DFT (LDA) predicts that a (11-20) thin film of K2CuCoH6 (film thickness ~11 Å, plane indexed on the ordered lattice, F replacing the outermost H atoms) has a conduction band minimum below the vacuum level of 3.72 eV.